Calculated properties

monoclinic In31 Pt1 Se32 Te16(201̄) surface (Cm, No. 8) by r²SCAN+rVV10 -> specific surface energy 0.49 J/m²
tetragonal In3 Ni1 (P4₂/mnm, No. 136) by r²SCAN+rVV10 -> formation energy per atom -0.10 eV per atom
SrCa2O3 (P-3m1) by r2SCAN meta-GGA -> atomic volume 14.9 Å3/atom
tetragonal Al27 As18 Cu8 Se18 Tl1 (P4̄m2, No. 115) by r²SCANh -> formation energy per atom -0.70 eV per atom
orthorhombic I1 S1 Sc1 (Pmmn, No. 59), gap: HSE06 by the Bethe-Salpeter equation (on r²SCAN's bands, from HSE06's gap) -> first bright exciton energy (based on the HSE06 gap) 2.45 eV
GaTeI (Pnma) by r²SCAN+rVV10 -> D_calc 5.15 g/cc, energy above the lowest-energy combination of other phases -37 meV/atom, E_coh per atom 2.82 eV per atom [measured: GaTeI (phase not stated): density 4.75 g/cm³]
orthorhombic N2 Ta1 Ti3(011) surface (Cmcm, No. 63) by r2SCAN meta-GGA -> electron work function 4.26 eV
cubic Hf2 Os1 Tc1(110) surface (Fm3̄m, No. 225) by r2SCAN meta-GGA -> electron work function 4.40 eV
cubic Au1 Cu7 (Fm3̄m, No. 225) by r²SCAN+rVV10 -> net spin moment 0.00 μB per atom
orthorhombic O9 Ti3 Y2 (Pnma, No. 62) by r2SCAN meta-GGA -> D_calc 4.72 g/cc, energy above the lowest-energy combination of other phases 44 meV/atom, E_coh per atom 6.96 eV per atom
CuSbS (Pnma) by HSE06 hybrid DFT -> computed band gap 0.58 eV
tetragonal Al1 Cu1 Hg2 Se4 (I4̄, No. 82) by HSE06 hybrid DFT -> atomic volume 25.4 Å3/atom
cubic Hg1 Pd1 Pr4 (F4̄3m, No. 216) by r²SCAN+rVV10 -> B_0 54 GPa
cubic Be4 O7 Te1(110) surface (F4̄3m, No. 216) by the study of adsorption in HSE06+D4 (starting from r²SCAN's structures) -> H₂O adsorption energy (HSE06+D4) -1.57 eV
monoclinic Ca2 Ir1 Mn1 O6 (P2₁/c, No. 14) by r2SCAN meta-GGA -> G 81 GPa, E 212 GPa
Heusler Rh₂CuSn(331) surface by r2SCAN meta-GGA -> specific surface energy 1.87 J/m²